First-principles data

According to r2SCAN meta-GGA, Y3Au4Ga7 (C2/m) has a reflectance (450 nm) of 55 %, a reflectance (550 nm) of 62 %, a reflectance (633 nm) of 66 % and a reflectance (650 nm) of 67 %. According to r2SCAN meta-GGA, La3Ni3In8 (C2/m) has a reflectance (450 nm) of 54 %, a reflectance (550 nm) of 55 %, a reflectance (633 nm) of 57 % and a reflectance (650 nm) of 58 %. According to r2SCAN+rVV10, Eu3PbN (Pm-3m) has a reflectance (450 nm) of 41 %, a reflectance (550 nm) of 39 %, a reflectance (633 nm) of 40 % and a reflectance (650 nm) of 40 %. At the r2SCAN meta-GGA level, CeZnGa (P63/mmc) shows a reflectance (450 nm) of 38 %, a reflectance (550 nm) of 54 %, a reflectance (633 nm) of 54 % and a reflectance (650 nm) of 54 %. According to r2SCAN meta-GGA, Y2Ni4IrGe3 (P-4m2) has a reflectance (450 nm) of 48 %, a reflectance (550 nm) of 54 %, a reflectance (633 nm) of 57 % and a reflectance (650 nm) of 57 %. At the r2SCAN meta-GGA level, LaRu4Ge6 (I-42m) shows a reflectance (450 nm) of 49 %, a reflectance (550 nm) of 49 %, a reflectance (633 nm) of 45 % and a reflectance (650 nm) of 45 %. According to r2SCAN meta-GGA, BaPt6Ga12 (R-3m) has a reflectance (450 nm) of 58 %, a reflectance (550 nm) of 57 %, a reflectance (633 nm) of 59 % and a reflectance (650 nm) of 59 %. At the r2SCAN meta-GGA level, Y2CoB10 (Pbam) shows a reflectance (450 nm) of 39 %, a reflectance (550 nm) of 38 %, a reflectance (633 nm) of 38 % and a reflectance (650 nm) of 38 %.